{"compound": "triclinic C7H12Ag3N3O6S", "space_group": "P-1", "method": "r²SCAN+rVV10", "elastic constant (C45) [GPa]": 1.7, "elastic constant (C46) [GPa]": 5.5, "elastic constant (C56) [GPa]": 4.4}
{"compound": "monoclinic CsBiSnSe4", "space_group": "P21/m", "method": "r²SCAN+rVV10", "electrons per atom (filled shells, Cs 5p)": 6.0, "band centre from the valence band top (filled shells, Cs 5p) [eV]": -8.04, "electrons per atom (filled shells, Bi 6s)": 2.0, "band centre from the valence band top (filled shells, Bi 6s) [eV]": -10.09, "electrons per atom (filled shells, Bi 6p)": 2.2, "electrons per atom (filled shells, Sn 5s)": 1.2}
{"compound": "YFeCoB2", "space_group": "I-4m2", "method": "r2SCAN", "bulk modulus [GPa]": 148}
{"compound": "monoclinic LiOsO4", "space_group": "P2/c", "method": "r2SCAN", "interband ε2 (3 eV)": 6.1, "interband ε2 (5 eV)": 3.0}
{"compound": "tetragonal RuRhSn4", "space_group": "I4/mcm", "method": "r2SCAN", "absorption of a small sphere in water (400 to 700 nm) [μm²/μm³]": 14, "absorption of a small sphere in water (700 to 1350 nm) [μm²/μm³]": 6.2}
{"compound": "orthorhombic Fe3Ni3Al2", "space_group": "Pmmm", "method": "r2SCAN", "permittivity at 633 nm (ε1)": -1.6, "permittivity at 633 nm (ε2)": 16}
{"compound": "tetragonal YTaRu2", "space_group": "P4/mmm", "method": "r2SCAN", "electrons per atom (filled shells, Y 4d)": 2.1, "band centre from the Fermi level (filled shells, Y 4d) [eV]": -2.57, "electrons per atom (filled shells, Ta 5d)": 3.7, "band centre from the Fermi level (filled shells, Ta 5d) [eV]": -3.54, "electrons per atom (filled shells, Ru 4d)": 7.4, "band centre from the Fermi level (filled shells, Ru 4d) [eV]": -2.85}
{"compound": "Rb5Cd2Tl11", "space_group": "Amm2", "method": "r2SCAN", "volume [Å³/atom]": 36.8}
{"compound": "tetragonal Ru5Ga4Ge", "space_group": "P4/mmm", "method": "r2SCAN", "energy of formation [eV/atom]": -0.32}
{"compound": "tetragonal K4Cu3F10", "space_group": "I4/mmm", "method": "r²SCAN+U", "largest spin moment within a sphere [μB]": 0.81}
{"compound": "tetragonal Ni4Al3Si", "space_group": "P4/mmm", "method": "r2SCAN", "absorption of a small sphere in water (400 to 700 nm) [μm²/μm³]": 18, "absorption of a small sphere in water (700 to 1350 nm) [μm²/μm³]": 10}
{"compound": "rhombohedral Rb3Pu3NbS8", "space_group": "R-3m", "method": "r²SCAN+rVV10", "volume [Å³/atom]": 28.5}
{"compound": "orthorhombic YAuAl4", "space_group": "Cmcm", "method": "r2SCAN", "plasma frequency [eV]": 3.94, "rms Fermi velocity [×10⁵ m/s]": 6.65, "resistivity times mean free path [×10⁻¹⁶ Ω m²]": 22.7, "lowest plasma frequency [eV]": 3.83, "highest plasma frequency [eV]": 4.03, "resistivity times mean free path along best axis [×10⁻¹⁶ Ω m²]": 20.5}
{"compound": "La5B4N9", "space_group": "Pbcm", "method": "r2SCAN", "shear modulus [GPa]": 67.5, "Young's modulus [GPa]": 173, "Poisson ratio": 0.28, "density [g/cm³]": 6.01, "hydrostatic bulk modulus [GPa]": 133, "universal anisotropy index": 0.14, "measured": "La5B4N9 (orthorhombic): density = 6 g/cm³ (single crystal, X-ray density)"}
{"compound": "Zr4NiGa", "space_group": "I422", "method": "r2SCAN", "electrons per atom (filled shells, Zr 4d)": 3.1, "band centre from the Fermi level (filled shells, Zr 4d) [eV]": -1.38, "electrons per atom (filled shells, Ni 3d)": 8.8, "band centre from the Fermi level (filled shells, Ni 3d) [eV]": -2.18, "electrons per atom (filled shells, Ga 4s)": 1.2, "band centre from the Fermi level (filled shells, Ga 4s) [eV]": -6.85}
{"compound": "Mg3Au5", "space_group": "P4/mmm", "method": "r2SCAN", "colour CIELAB (L*)": 91, "colour CIELAB (a*)": 1, "colour CIELAB (b*)": 10, "colour CIELAB (C*)": 10}
{"compound": "tetragonal La2NiIr3Al4", "space_group": "P-4m2", "method": "r2SCAN", "interband ε2 (0.5 eV)": 67, "interband ε2 (0.75 eV)": 45, "interband ε2 (1 eV)": 30, "interband ε2 (1.25 eV)": 22, "interband ε2 (1.5 eV)": 22, "interband ε2 (2 eV)": 18}
{"compound": "LiAuThTe3", "space_group": "Cmcm", "method": "r²SCAN+rVV10", "electrons per atom (filled shells, Au 5d)": 9.7, "band centre from the valence band top (filled shells, Au 5d) [eV]": -4.57, "electrons per atom (filled shells, Th 6d)": 2.6, "electrons per atom (filled shells, Th 5f)": 0.6, "band centre from the valence band top (filled shells, Th 5f) [eV]": -1.56, "electrons per atom (filled shells, Te 5s)": 1.8}
{"compound": "cubic TiRhIrAl", "space_group": "F-43m", "method": "r2SCAN", "interband ε2 (3 eV)": 17, "interband ε2 (5 eV)": 11}
{"compound": "monoclinic CaWSbO6", "space_group": "C2/c", "method": "r²SCAN+U", "volume [Å³/atom]": 13.4}
{"compound": "Pa3PuN7", "space_group": "Cmcm", "method": "r2SCAN", "hole mass (along b) [m_e]": 2.8, "hole mass (along c) [m_e]": 3.8, "hole mass (along a) [m_e]": 5.5}
{"compound": "tetragonal Y6PdAl2", "space_group": "P42/mnm", "method": "r2SCAN", "nearest neighbours (Y–Pd) [Å]": 2.98, "nearest neighbours (Y–Al) [Å]": 3.13}
{"compound": "tetragonal Fr4TlF5", "space_group": "I4", "method": "r2SCAN", "electron mass (in the ab plane) [m_e]": 1.5, "electron mass (along c) [m_e]": 1.4}
{"compound": "tetragonal Rb3Ca2Br7", "space_group": "I4/mmm", "method": "r²SCAN+rVV10", "energy of formation [eV/atom]": -2.15}